First-principles data

r²SCAN gives C14 TiCr2 in P63/mmc a L* (CIELAB colour) of 82, a CIELAB a* of 0.00, a yellowness (b*) of 1 and a colour coordinate C* (CIELAB) of 1.
r2SCAN+rVV10 gives tetragonal AlIn<sub>2</sub>Sb<sub>3</sub> in I-4m2 a pressure coefficient of the band gap dE_g/dP of 134 meV/GPa, a theoretical slope of E<sub>g</sub> versus the natural logarithm of volume of -6.65 eV, a theoretical derivative of the smallest direct gap with respect to ln V of -6.65 eV and a bulk modulus under hydrostatic loading of 49.8 GPa.
HSE06 gives trigonal Cl<sub>6</sub>CsPdSc in P312 a theoretical energy band gap of 2.64 eV.
r2SCAN+rVV10 predicts that K2LiSrCl5 in Cmc21 has a c-axis hole mass m<sub>h</sub>,c of 2.7 m_e and an a-axis hole mass m<sub>h</sub>,a of 6.0 m_e.
r²SCAN gives orthorhombic Pt<sub>5</sub>Si<sub>2</sub>Y in Immm an electronic density of states at the Fermi level N(E<sub>F</sub>) of 0.38 per eV per atom.
r²SCAN gives rhombohedral Cr<sub>2</sub>Rh<sub>9</sub>W in R3m an electronic density of states N(E<sub>F</sub>) with SO coupling of 0.87 per eV per atom and a binding energy per atom relative to free atoms (SOC included) of 5.33 eV per atom.
r2SCAN+rVV10 predicts that orthorhombic Bi<sub>2</sub>CuMnSe<sub>5</sub> in Cmc2<sub>1</sub> has a stiffness coefficient c<sub>11</sub> of 62.3 GPa, a stiffness coefficient c<sub>12</sub> of 7.5 GPa, a stiffness coefficient c<sub>13</sub> of 29.7 GPa, a stiffness coefficient c<sub>22</sub> of 36.2 GPa, a stiffness coefficient c<sub>23</sub> of 17.4 GPa and a stiffness coefficient c<sub>33</sub> of 54.5 GPa.
r²SCAN predicts that monoclinic B<sub>2</sub>Se<sub>4</sub>Sr in Cc has a r²SCAN bandgap excluding SOC of 2.51 eV.
r2SCAN+rVV10 gives orthorhombic AlBa<sub>2</sub>S<sub>5</sub>Sn in Cmc2<sub>1</sub> a net magnetic moment μ of 0.00 μB per atom.
r²SCAN gives tetragonal GaPt<sub>4</sub>Sb<sub>3</sub>Sr<sub>2</sub> in P-4m2 a ρ of 10.3 g/cm^3.
r²SCAN gives Sr3Pt2Sn4 in C2/m a d<sub>NN</sub>(Pt–Sn) of 2.62 Å, a d<sub>NN</sub>(Sr–Pt) of 3.27 Å and a d<sub>NN</sub>(Sr–Sn) of 3.40 Å.
r2SCAN+rVV10 gives Ba2SnSbP in P21/m (remark: elastically unstable) a stiffness coefficient c<sub>11</sub> of 39.8 GPa, a stiffness coefficient c<sub>12</sub> of 20.4 GPa, a stiffness coefficient c<sub>13</sub> of 26.7 GPa, a stiffness coefficient c<sub>22</sub> of 52.7 GPa, a stiffness coefficient c<sub>23</sub> of 20.9 GPa and a stiffness coefficient c<sub>33</sub> of 35.6 GPa.
r²SCAN gives monoclinic Ir<sub>2</sub>SiY<sub>2</sub> in C2/c an atomic volume of 19.7 A^3/atom.
HSE06 gives C8H18Cl3FeN2O6 in C2 a theoretical energy band gap of 3.41 eV.
r2SCAN+SOC predicts that gallosilicate sodalite ClGa<sub>3</sub>Na<sub>4</sub>O<sub>12</sub>Si<sub>3</sub> has a valence-band spin-splitting energy of 0.00 meV and a spin-splitting energy ΔE (CB) of 0.00 meV.
r²SCAN gives orthorhombic Fe<sub>5</sub>P<sub>3</sub>Yb in Pnma an electronic density of states N(E<sub>F</sub>) with SO coupling of 0.63 per eV per atom.
r²SCAN predicts that orthorhombic Ca<sub>2</sub>Cu<sub>2</sub>In in Immm has a maximum ρλ over the transport axes of 35.3 ×10⁻¹⁶ Ω m².
r²SCAN predicts that TaAlB4 in P6/mmm has an interband ε<sub>2</sub> at 3 eV of 22 and an interband ε<sub>2</sub> at 5 eV of 9.4.
GW (G0W0 from r2SCAN) predicts that monoclinic AgBrH<sub>3</sub>N in P2<sub>1</sub>/m has a theoretical energy band gap of 4.34 eV.
r2SCAN+U gives rhombohedral F<sub>6</sub>K<sub>4</sub>Mn in R-3c a paramagnetic Curie–Weiss temperature of -0.26 K.
r2SCAN shifted to the HSE06 gap predicts that monoclinic CrLaN<sub>4</sub>Y in P2<sub>1</sub>/m has a n<sub>b</sub>(589 nm) of 2.82, a principal refractive index at 589 nm (axis close to the bc-plane normal) of 2.93 and a n (λ = 589 nm, E at 7° to c) of 2.98.
r2SCAN+U shifted to the HSE06 gap gives Ba2ScMoO6 in P42/mnm a refractive index in the long-wavelength limit of 2.35, a high-frequency dielectric constant of 5.50, a real refractive index (589 nm) of 1.66, a direct absorption onset at α = 1 μm⁻¹ of 1.77 eV, a theoretical optical absorption onset relative to E<sub>g</sub> of 0.72 eV and a direct absorption onset at α = 10 μm⁻¹ of 1.83 eV.
r²SCAN gives trigonal AgAsMoO<sub>6</sub> in P-31c a V<sub>zz</sub>(As) of -0.70 ×10²¹ V/m², a quadrupole asymmetry parameter for arsenic of 0.00, an unsigned quadrupole coupling constant (QCC) of As of 5.24 MHz, a highest As NQR frequency of 2.62 MHz, a V<sub>zz</sub>(O) of 6.69 ×10²¹ V/m² and a quadrupole asymmetry parameter for oxygen of 0.71.
r2SCAN+rVV10 predicts that triclinic SeTe in P1 has an electron m* at 27° relative to the a–b plane normal of 0.10 m_e, a m<sub>e</sub>* at 35° from the (010) plane normal of 0.17 m_e and an electron effective mass along a direction 25° from [100] of 0.20 m_e.